{"formula": "cerium cobalt carbide (CeCoC2)", "sg": "Cc", "case": "(010) face, 7.8 Å film", "xc": "DFT (PBEsol)", "specific surface energy [J/m^2]": 1.55}
{"formula": "Y-Ni-Zn-Sn compound YNi4ZnSn2", "sg": "R-3m", "case": "(11-20) face, 4.2 Å film", "xc": "DFT-LDA", "D(E) averaged from about 0.2 eV below to about 0.2 eV above EF [states/eV per atom]": 0.898}